{"formula": "(011) Sr₂Zn₂Al surface", "sg": "Immm, no. 71", "xc": "DFT-r2SCAN", "workfunction [eV]": 2.18}
{"formula": "Ba24Ge7O36(NO4)", "sg": "I-4m2", "xc": "DFT-r2SCAN", "remark": "the magnetic order is undecided", "net magnetic moment μ [Bohr magnetons per atom]": 0.01}
{"formula": "RbSc3S4", "sg": "P63/mmc", "xc": "DFT-r2SCAN", "modulus of rigidity [GPa]": 40, "elastic modulus (E) [GPa]": 101}
{"formula": "calcium yttrium aluminate", "sg": "Cmcm, no. 63", "xc": "DFT-r2SCAN", "formation energy [eV atom⁻¹]": -3.49}
{"formula": "chalcopyrite magnesium germanium diphosphide", "case": "face: (0 0 1)", "xc": "DFT-r2SCAN", "surface energy of the most stable (001) termination [J/m²]": 0.779}
{"formula": "NbV2C2", "sg": "R-3m", "xc": "DFT-r2SCAN", "mean atomic volume [A^3/atom]": 11.1}
{"formula": "scandium sesquioxide", "sg": "R3̄c, no. 167", "case": "Cl interstitial defect (Clᵢ)", "xc": "r2SCAN, against HSE06's band edges", "EC − ED [eV]": 4.21, "acceptor CTL w.r.t. VBM [eV]": 2.20, "energy separation between the deepest defect level and the nearest band edge [eV]": 2.20}
{"formula": "Ti₂CrPd", "sg": "Fm3̄m, no. 225", "xc": "DFT-r2SCAN", "bulk modulus B0 [GPa]": 177}